Formula; Space group; Method; Remark; Formation energy [eV per atom]
TaWReS6; Cm; HSE06+D3(BJ); doubtful: it includes the strain energy of another functional's geometry; -1.07
BaAgAsTe3; P2_1/m, monoclinic; vdW-DF-cx; doubtful: it includes the strain energy of another functional's geometry; -0.59
Ba2Zn3In4Sn; P-4m2, tetragonal; PET-OMat-S (machine-learned potential); -; -0.34
Hf3Zr3CoAlIn; P-6, hexagonal; MACE-MPA-0 (machine-learned potential); -; -0.26
BaMgPdAl; R3m, rhombohedral; r2SCAN; -; -0.44
Au4In2SnSb; Pmm2, orthorhombic; r2SCAN; -; -0.14
Ca2LaY; P4mm, tetragonal; MS-PBEl; doubtful: it includes the strain energy of another functional's geometry; 0.06
La2PtNiZn4; Amm2, orthorhombic; PBEsol; -; -0.53